First-principles data

With rev-vdW-DF2, we obtain for an ordered monolayer of the phosphonic acid C11H26NO3P (R-PO(OH)2 → RPO3H* + ½ H2, R = 11-aminoundecyl) on unmodified nickel (111) (3.21 molecules per square nanometre, with 1 in the computational cell) (remark: this kind of calculation missed its lab check; such changes were mostly too negative) a work function change upon coating of -1.51 eV. Calculations on an ordered monolayer of the carboxylic acid C5H10O2 (R-COOH → RCOO* + ½ H2, R = butyl) on unmodified rhenium (0001) (5.08 molecules per square nanometre, with 1 in the computational cell) with rev-vdW-DF2 (remark: this kind of calculation missed its lab check; such changes were mostly too negative) yield a work function change upon coating of -1.88 eV. Calculations on an ordered monolayer of the thiol C18H38S (R-SH → RS* + H*, R = octadecyl, H* on a surface anion) on bare tetragonal SrTiO3(001), TiO2-ended (4.95 molecules per square nanometre, with 3 in the computational cell) with optB88-vdW on rev-vdW-DF2 geometries (remark: this kind of calculation missed its lab check; such changes were mostly too negative; protons moved, so the layer isn't quite the equation's product) yield a ΔWF upon coating (vacuum-level offset, band bending not included) of -0.28 eV. With r²SCAN+rVV10 on rev-vdW-DF2 geometries, we obtain for an ordered monolayer of the alkyne C8H6 (R-C≡CH → RCC* + ½ H2, R = phenyl) on bare Co(0001) (3.17 molecules per nm², 1 per cell) (remark: this kind of calculation missed its lab check; such changes were mostly too negative) a work function change upon coating of -1.31 eV. With r²SCAN+rVV10 on rev-vdW-DF2 geometries, we obtain for an ordered monolayer of the phosphonic acid C7H9O3P (R-PO(OH)2 → RPO3H* + H*, R = benzyl, H* on a surface anion) on bare (101) surface of anatase TiO2 (2.58 molecules per square nanometre, with 1 in the computational cell) (remark: this kind of calculation missed its lab check; such changes were mostly too negative; protons moved, so the layer isn't quite the equation's product) a ΔWF upon coating (vacuum-level offset, band bending not included) of -0.34 eV. With r²SCAN+rVV10 on rev-vdW-DF2 geometries, we obtain for an ordered monolayer of the carboxylic acid C11H5F17O2 (R-COOH → RCOO* + ½ H2, R = 1H,1H,2H,2H-perfluorodecyl) on pristine ZrN(100) (3.18 molecules per square nanometre, with 2 in the computational cell) (remark: this kind of calculation missed its lab check; such changes were mostly too negative) a work function change upon coating of 1.23 eV. Calculations on an ordered monolayer of the alcohol C8H18O (R-OH → RO* + ½ H2, R = octyl) on bare Al(111) (4.84 molecules per nm², 1 per cell) with rev-vdW-DF2 (remark: this kind of calculation missed its lab check; such changes were mostly too negative; a thicker slab binds a little more weakly) yield a work function change upon coating of -2.23 eV. Calculations on an ordered monolayer of the phosphonic acid C11H25O3P (R-PO(OH)2 → RPO3H* + ½ H2, R = undecyl) on bare Au(111) (4.58 molecules per nm², 1 per cell) with rev-vdW-DF2 (remark: this kind of calculation missed its lab check; such changes were mostly too negative; without the herringbone reconstruction) yield a work function change upon coating of -1.13 eV. With r²SCAN+rVV10 on rev-vdW-DF2 geometries, we obtain for an ordered monolayer of the phosphonic acid C11H23O3P (R-PO(OH)2 → RPO3H* + H*, R = undec-10-enyl, H* on a surface anion) on bare monoclinic ZrO2(-111) (2.25 molecules per nm², 1 per cell) (remark: this kind of calculation missed its lab check; such changes were mostly too negative; protons moved, so the layer isn't quite the equation's product) a ΔWF upon coating (vacuum-level offset, band bending not included) of -0.83 eV. Calculations on an ordered monolayer of the alcohol C18H38O (R-OH → RO* + H*, R = octadecyl, H* on a surface anion) on pristine AlN(10-10) (4.32 molecules per square nanometre, with 2 in the computational cell) with rev-vdW-DF2 (remark: this kind of calculation missed its lab check; such changes were mostly too negative) yield a ΔWF upon coating (vacuum-level offset, band bending not included) of -0.23 eV. With rev-vdW-DF2, we obtain for an ordered monolayer of the phosphonic acid C10H6F17O3P (R-PO(OH)2 → RPO3* + H2, R = 1H,1H,2H,2H-perfluorodecyl) on unmodified tantalum (110) (2.61 molecules per square nanometre, with 1 in the computational cell) (remark: this kind of calculation missed its lab check; such changes were mostly too negative) a work function change upon coating of -1.40 eV. With r²SCAN+rVV10 on rev-vdW-DF2 geometries, we obtain for an ordered monolayer of the phosphonic acid C12H24F3O3P (R-PO(OH)2 → RPO3H* + ½ H2, R = 12,12,12-trifluorododecyl) on bare Ir(111) (3.93 molecules per nm², 1 per cell) (remark: this kind of calculation missed its lab check; such changes were mostly too negative) a work function change upon coating of -1.05 eV. Calculations on an ordered monolayer of the carboxylic acid C7HF5O2 (R-COOH → RCOO* + ½ H2, R = pentafluorophenyl) on unmodified silver (111) (3.47 molecules per square nanometre, with 2 in the computational cell) with BEEF-vdW on rev-vdW-DF2 geometries (remark: this kind of calculation missed its lab check; such changes were mostly too negative) yield a work function change upon coating of 1.31 eV. Calculations on an ordered monolayer of the thiol C18H38S (R-SH → RS* + H*, R = octadecyl, H* on a surface anion) on uncovered (110) surface of GeO2 with the rutile structure (2.8 molecules per square nanometre, with 1 in the computational cell) with optB88-vdW on rev-vdW-DF2 geometries (remark: this kind of calculation missed its lab check; sensitive to the slab's thickness; such changes were mostly too negative) yield a ΔWF upon coating (vacuum-level offset, band bending not included) of -1.75 eV. With BEEF-vdW on rev-vdW-DF2 geometries, we obtain for an ordered monolayer of the alkyne C6H10 (Si-H* + R-C≡CH → Si-CH=CHR*, R = butyl) on Si(110), with one H on each top Si atom (4.79 molecules per nm², 2 per cell) (remark: this kind of calculation missed its lab check; such changes were mostly too negative) a ΔWF upon coating (vacuum-level offset, band bending not included) of -1.07 eV. Calculations on an ordered monolayer of the thiol C10H5F17S (R-SH → RS* + ½ H2, R = 1H,1H,2H,2H-perfluorodecyl) on unmodified platinum (111) (3 molecules per square nanometre, with 1 in the computational cell) with optB88-vdW on rev-vdW-DF2 geometries (remark: this kind of calculation missed its lab check; such changes were mostly too negative; noisy by about 0.05 eV) yield a work function change upon coating of -0.27 eV. With rev-vdW-DF2, we obtain for an ordered monolayer of the carboxylic acid C13H23F3O2 (R-COOH → RCOO* + ½ H2, R = 12,12,12-trifluorododecyl) on bare Cu(100) (3.94 molecules per nm², 1 per cell) (remark: this kind of calculation missed its lab check; such changes were mostly too negative) a work function change upon coating of 0.38 eV. With r²SCAN+rVV10 on rev-vdW-DF2 geometries, we obtain for an ordered monolayer of the sulfonic acid C8H18O3S (R-SO3H → RSO3* + ½ H2, R = octyl) on pristine RuAl(110) (3.99 molecules per square nanometre, with 1 in the computational cell) (remark: this kind of calculation missed its lab check; r2SCAN+rVV10's magnetism here may be an artefact; such changes were mostly too negative) a work function change upon coating of -0.59 eV. Calculations on an ordered monolayer of the alkyne C8H6 (R-C≡CH → RCC* + ½ H2, R = phenyl) on unmodified rhodium (111) (4.02 molecules per square nanometre, with 2 in the computational cell) with r²SCAN+rVV10 on rev-vdW-DF2 geometries (remark: this kind of calculation missed its lab check; such changes were mostly too negative) yield a work function change upon coating of -1.41 eV. With optB88-vdW on rev-vdW-DF2 geometries, we obtain for an ordered monolayer of the thiol C11H25NS (R-SH → RS* + ½ H2, R = 11-aminoundecyl) on bare TiN(100) (3.2 molecules per nm², 2 per cell) (remark: this kind of calculation missed its lab check; such changes were mostly too negative; noisy by about 0.05 eV) a work function change upon coating of -0.11 eV. With rev-vdW-DF2, we obtain for an ordered monolayer of the carboxylic acid C19H38O2 (R-COOH → RCOO* + H*, R = octadecyl, H* on a surface anion) on bare La2O3(0001) in its hexagonal polymorph (2.99 molecules per square nanometre, with 2 in the computational cell) (remark: this kind of calculation missed its lab check; such changes were mostly too negative; includes a rearrangement of the surface) a ΔWF upon coating (vacuum-level offset, band bending not included) of -0.88 eV. Calculations on an ordered monolayer of the amine C12H27N (R-NH2 → RNH2*, R = dodecyl) on uncovered (110) surface of SnO2 with the rutile structure (4.66 molecules per square nanometre, with 2 in the computational cell) with r²SCAN+rVV10 on rev-vdW-DF2 geometries (remark: this kind of calculation missed its lab check; sensitive to the slab's thickness; such changes were mostly too negative; not every molecule is bonded to the surface) yield a ΔWF upon coating (vacuum-level offset, band bending not included) of -2.43 eV. With BEEF-vdW on rev-vdW-DF2 geometries, we obtain for an ordered monolayer of the carboxylic acid C19H38O2 (R-COOH → RCOO* + H*, R = octadecyl, H* on a surface anion) on bare w-ZnO(10-10) (2.98 molecules per square nanometre, with 1 in the computational cell) (remark: this kind of calculation missed its lab check; such changes were mostly too negative) a ΔWF upon coating (vacuum-level offset, band bending not included) of -0.68 eV. Calculations on an ordered monolayer of the thiol C8H18S (R-SH → RS* + ½ H2, R = octyl) on clean β-Mo2N(001) (3.69 molecules per square nanometre, with 2 in the computational cell) with r²SCAN+rVV10 on rev-vdW-DF2 geometries (remark: this kind of calculation missed its lab check; r2SCAN+rVV10's magnetism here may be an artefact; such changes were mostly too negative) yield a work function change upon coating of -0.87 eV. With optB88-vdW on rev-vdW-DF2 geometries, we obtain for an ordered monolayer of the alcohol C4H10O (R-OH → RO* + H*, R = butyl, H* on a surface anion) on bare β-Ga2O3(010) (1.46 molecules per nm², 1 per cell) (remark: this kind of calculation missed its lab check; such changes were mostly too negative; includes a rearrangement of the surface) a ΔWF upon coating (vacuum-level offset, band bending not included) of -0.17 eV.